Calculated properties

Formula, Space group, System, Theory, Remark, Result
MnSr2TeO6, "I4/m, no. 87", -, PBEsol+DMFT, not the ground state, long-time d-shell moment in the paramagnet (maximum over sites) 4.770 μ_B; largest instantaneous d-electron local moment 4.794 μ_B
Sn2CuNiPd4, "Pmmm, no. 47", "Pt substituting for Pd (site 1 of 3), 25% Pt substitution", PBEsol+DMFT, -, long-time d-shell moment in the paramagnet (maximum over sites) 0.063 μ_B; largest instantaneous d-electron local moment 0.980 μ_B
Co3MnHf2, "R-3m, no. 166", -, PBEsol+DMFT, -, long-time d-shell moment in the paramagnet (maximum over sites) 1.760 μ_B; largest instantaneous d-electron local moment 2.544 μ_B
PdSbF6, Fm-3m, "neutral Pd interstitial, 32-atom cell", PBEsol+DMFT, -, long-time d-shell moment in the paramagnet (maximum over sites) 1.731 μ_B; largest instantaneous d-electron local moment 1.846 μ_B
Sc3CoAl3Sn2, P-62m, -, PBEsol+DMFT, -, long-time d-shell moment in the paramagnet (maximum over sites) 0.100 μ_B; largest instantaneous d-electron local moment 1.384 μ_B; quasiparticle mass enhancement factor m*/m_b 1.068
w-BN, P63mc, "Ni substituting for B, 1 in 36", PBEsol+DMFT, -, long-time d-shell moment in the paramagnet (maximum over sites) 2.149 μ_B; largest instantaneous d-electron local moment 2.256 μ_B
Ga2CoIr2FeHf2, "P-4m2, no. 115", -, PBEsol+DMFT, -, long-time d-shell moment in the paramagnet (maximum over sites) 0.671 μ_B; largest instantaneous d-electron local moment 1.730 μ_B
CaV2O6, C2/m, "Ge substituting for O (site 3 of 3), 1 in 18", PBEsol+DMFT, -, long-time d-shell moment in the paramagnet (maximum over sites) 1.035 μ_B; largest instantaneous d-electron local moment 1.665 μ_B
AlCrZrC, "P-6m2, no. 187", -, PBEsol+DMFT, -, long-time d-shell moment in the paramagnet (maximum over sites) 1.037 μ_B; largest instantaneous d-electron local moment 2.211 μ_B
PdRb2F2Cl2, "Pmm2, no. 25", -, PBEsol+DMFT, -, long-time d-shell moment in the paramagnet (maximum over sites) 0.000 μ_B; largest instantaneous d-electron local moment 0.792 μ_B
AlTiCl6, "R-3, no. 148", -, PBEsol+DMFT, -, long-time d-shell moment in the paramagnet (maximum over sites) 0.993 μ_B; largest instantaneous d-electron local moment 1.389 μ_B
Al2Cu3Ni, "P3m1, no. 156", "Zn substituting for Al (site 1 of 4), 8.33% Zn substitution", PBEsol+DMFT, -, long-time d-shell moment in the paramagnet (maximum over sites) 0.249 μ_B; largest instantaneous d-electron local moment 0.997 μ_B
Ti2In5, P4/mbm, "(100) surface, 5.0 Å film", PBEsol+DMFT, -, long-time d-shell moment in the paramagnet (maximum over sites) 0.792 μ_B; largest instantaneous d-electron local moment 1.816 μ_B; quasiparticle mass enhancement factor m*/m_b 1.542
VScO3, "R-3, no. 148", -, PBEsol+DMFT, -, long-time d-shell moment in the paramagnet (maximum over sites) 1.934 μ_B; largest instantaneous d-electron local moment 2.145 μ_B
FeMnB2, "Amm2, no. 38", "neutral Mn-on-Fe antisite defect, supercell of 24 atoms", PBEsol+DMFT, -, long-time d-shell moment in the paramagnet (maximum over sites) 1.485 μ_B; largest instantaneous d-electron local moment 2.350 μ_B
Pt3VLa2Si4, "P-4m2, no. 115", "neutral Si-on-Pt antisite defect (5-fold site), supercell of 30 atoms", PBEsol+DMFT, -, long-time d-shell moment in the paramagnet (maximum over sites) 1.854 μ_B; largest instantaneous d-electron local moment 2.540 μ_B
TaTiCN, "R3m, no. 160", "neutral vacancy on the C sublattice, supercell of 28 atoms", PBEsol+DMFT, -, long-time d-shell moment in the paramagnet (maximum over sites) 0.077 μ_B; largest instantaneous d-electron local moment 1.513 μ_B
Ti2CO, -, "(110)-oriented film, about 8 Å thick, with manganese in place of the outermost titanium", PBEsol+DMFT, -, long-time d-shell moment in the paramagnet (maximum over sites) 1.976 μ_B; largest instantaneous d-electron local moment 2.687 μ_B
ilmenite TiNiO3, "R-3, no. 148", -, PBEsol+DMFT, not the ground state, long-time d-shell moment in the paramagnet (maximum over sites) 1.845 μ_B; largest instantaneous d-electron local moment 1.891 μ_B
NiMnNa2O4, "P2/m, no. 10", "neutral Mn-on-Ni antisite defect, supercell of 32 atoms", PBEsol+DMFT, -, long-time d-shell moment in the paramagnet (maximum over sites) 3.461 μ_B; largest instantaneous d-electron local moment 3.595 μ_B
Ni5Co6Ir, "Cmmm, no. 65", "neutral Ni-on-Co antisite defect (next to 4 Co, 2 Ir and 6 Ni), supercell of 36 atoms", PBEsol+DMFT, -, long-time d-shell moment in the paramagnet (maximum over sites) 1.078 μ_B; largest instantaneous d-electron local moment 1.703 μ_B
MnPtCuAl, -, "(110) film, about 11 Å thick, with Ga for the outermost Al", PBEsol+DMFT, -, long-time d-shell moment in the paramagnet (maximum over sites) 3.898 μ_B; largest instantaneous d-electron local moment 3.985 μ_B
FePtNi4, P2/m, -, PBEsol+DMFT, -, long-time d-shell moment in the paramagnet (maximum over sites) 2.627 μ_B; largest instantaneous d-electron local moment 2.829 μ_B
NiRb2Cl5, "I4mm, no. 107", "Sr substituting for Rb, 1 out of 8", PBEsol+DMFT, -, long-time d-shell moment in the paramagnet (maximum over sites) 1.576 μ_B; largest instantaneous d-electron local moment 1.720 μ_B